Q: What does DFT (r2SCAN) give for Ir diffusion in bulk hcp Ru (remark: this method missed its lab check)?
A: The migration barrier of the Ir_Ru–V_Ru complex is 2.61 eV.

Q: What does r2SCAN+rVV10 give for a short-circuited Ru(0001)/Hf₀.₅Zr₀.₅O₂(111)/Ru(0001) capacitor with a polar Pca2_1 film (6 cation planes thick, ordered alloy, hcp Ru strained to fit the film, abrupt single-domain model, polarization counted from cubic fluorite, with Pt in place of the metal of the electrode's first plane at its top interface, polarized toward the top interface, at the interface that the polarization points away from) (remark: not checked against measurements)?
A: The areal number density of film O to electrode Ru contacts is 11.0 per nm², the minimum distance between O in the film and Ru in the electrode is 1.98 Å, the mean contact distance d(O_film–Ru_electrode) is 2.19 Å, the areal number density of film Zr to electrode Ru contacts is 17.7 per nm², the minimum distance between Zr in the film and Ru in the electrode is 2.98 Å and the mean contact distance d(Zr_film–Ru_electrode) is 3.45 Å.